DFT results

Q: What does HSE06 on r²SCAN geometries give for a Zn atom (bonded to 4 O; 3.96 Å from the defect) at interstitial H (charge +1; as a hydroxyl; nearest metals Ga at 2.5 Å, Zn at 2.5 Å, Ga at 2.7 Å, Ga at 3.4 Å and In at 3.4 Å) in amorphous InGaZnO4 (cooled at 270 K/ps) (remark: such values missed their lab check; a learned potential made the glass)?
A: The C_Q(⁶⁷Zn) is -17.9 MHz.